Simulation summary

r2SCANh predicts that Al₂MgGeN₄ (#6) has a calculated largest energy gap near the Fermi level of 3.619 eV and a calculated E_LUMO − E_HOMO of 3.619 eV. optB86b-vdW gives Ni₄Sr₃Ge₄ (#217) an electronic DOS in a window of about ±0.4 eV centered on the Fermi energy of 0.620 states/eV per atom. HSE06 predicts that TaNbPt4Al10 (Cmmm) has a bulk modulus B of 148 GPa. HSE06 predicts that Sn₆In₅ (#12) (remark: doubtful: it includes the strain energy of another functional's geometry) has an E_form of 0.11 eV/atom. PBEsol predicts that Mg₂STe (#122) has an E_form of -1.09 eV/atom. HSE06 predicts that iron replacing copper in CuPd₇ (#225) (1 in 4) (remark: doubtful) has an electronic DOS in a window of about ±0.4 eV centered on the Fermi energy of 0.544 states/eV per atom and a cell spin magnetic moment of 15.32 μB. PBEsol predicts that the (100) surface of FeCuCa₂O₃S (#129) (3.7 Å film) has a work function φ of 4.17 eV. HISS predicts that a sheet of ZnPbTe₂ (remark: doubtful) has an E_vac − E_CBM of 3.94 eV. optB86b-vdW predicts that silicon replacing phosphorus in B8 AlP (2.78% Si) has an electronic DOS in a window of about ±0.4 eV centered on the Fermi energy of 0.205 states/eV per atom. HSE06 gives a sheet of Ta₂PtSe₆ a work function φ of 5.10 eV. HISS predicts that the (010) surface of MgZnS2 (Pnma) (9.1 Å film) has an E_vac − E_CBM of 3.00 eV. r2SCAN predicts that the (100) surface of MoTa₂ (#129) (8.0 Å film) has a work function φ of 3.78 eV. rVV10 predicts that the (001) surface of Ba2HfO4 (I4/mmm) (20.0 Å film) has an ionisation energy of 3.98 eV. r2SCAN+rVV10 gives PdCo₉B₄P₂ (#1) (close pair) an electronic DOS in a window of about ±0.4 eV centered on the Fermi energy of 0.548 states/eV per atom, a near-E_F spin polarization of -35.66 %, a cell spin magnetic moment of 19.91 μB and a highest spin moment of any atom of 1.311 μB. r2SCAN gives nitrogen replacing oxygen (site 1 of 4) in Zn₃MgO₄ (#26) (6.25% N) a unit-cell edge length a of 3.230 Å, a b-axis length of 11.31 Å, a c-axis lattice parameter of 5.226 Å, a mean distance between the dopant and its 4 nearest neighbours of 2.002 Å and a ΔV_atom/V_atom of 0.659 %. HSE06 predicts that Pb₄SSe₃ (#12) has a calculated band-gap energy of 0.80 eV.